Calculated properties

compound	method	remark	distance to the closest Co atom at the transition state for the easiest surface hop [Å]	adatom z coordinate at the saddle point of the easiest hop, with the clean surface's topmost atom at z = 0 [Å]	atoms-in-molecules (AIM) charge at the saddle point of the minimum-barrier hop [e]	unsigned Hirshfeld spin moment of the adatom in the transition state for the easiest hop [Bohr magnetons]
a single Cu adatom on Co(0001) with Ru in a quarter of its top layer	RPBE	the added element's arrangement is assumed	2.37	1.97	0.07	0.08